We ran LAK on LiNi₃ (Pm3̄m) (remark: doubtful: it includes the strain energy of another functional's geometry) and found that its heat of formation is 0.09 eV per atom.